Calculated properties

r2SCAN predicts that S_O-Sn_Hf in m-hafnium(IV) oxide (charge state +2, at the O site coordinated by 3 Hf at 2.04–2.14 Å) has a net atomic charge from Bader analysis for one O atom 4.1 Å from the center of the defect of -1.28 e and a net atomic charge from Bader analysis for one O atom 4.5 Å from the center of the defect of -1.33 e.
r2SCAN predicts that Sc_Zr-V_O in m-zirconium(IV) oxide (charge state +1, at the O site coordinated by 3 Zr at 2.05–2.16 Å) has a net atomic charge from Bader analysis for one O atom 2.0 Å from the center of the defect of -1.31 e, a net atomic charge from Bader analysis for one O atom 2.1 Å from the center of the defect of -1.31 e, a net atomic charge from Bader analysis for one O atom 2.3 Å from the center of the defect of -1.36 e, a net atomic charge from Bader analysis for one O atom 2.4 Å from the center of the defect of -1.35 e, a net atomic charge from Bader analysis for one Zr atom 2.8 Å from the center of the defect of 2.62 e and a net atomic charge from Bader analysis for one O atom 2.9 Å from the center of the defect of -1.32 e.
r2SCAN gives Al on La's site next to Al on La's site in hexagonal La2O3 (P-3m1) (charge 0) an average net Bader charge of 2 oxygen atoms at a distance of 1.3 Å from the defect centre of -1.61 e, an average net Bader charge of 4 oxygen atoms at a distance of 2.7 Å from the defect centre of -1.53 e, an average net Bader charge of 4 lanthanum atoms at a distance of 3.4 Å from the defect centre of 2.10 e, an average net Bader charge of 3 oxygen atoms at a distance of 3.9 Å from the defect centre of -1.40 e and an average net Bader charge of 2 oxygen atoms at a distance of 4.9 Å from the defect centre of -1.41 e.
r²SCAN on r²SCAN+rVV10 geometries predicts that a surface O atom (bonded to 3 Al, and to Al of the adsorbate; 2.7 Å below the adsorbate-free surface's top heavy atom) beside the adsorbed product of the step O-H* + AlMe2(OiPr) → O-AlMe(OiPr)* + CH4 on chlorinated α-Al2O3(0001), with 5.1 terminal Cl and 5.1 bridging OH per nm² (coverage 0.73 per nm²) (remark: the product may have lower forms) has a ground-state partial charge on O from Bader analysis of -1.69 e and a Bader charge on O in the core-hole state, including the charge of the hole of -0.97 e.